Calculated properties

[DFT-r2SCAN] ScZnCsS3 (Cmcm, no. 63): ΔEf = -1.68 eV atom⁻¹